Computed values

| Crystal | Symmetry | Functional | Formation energy [eV/atom] |
|---|---|---|---|
| Yb2HfH8 | Imm2 | r2SCAN meta-GGA | -0.6 |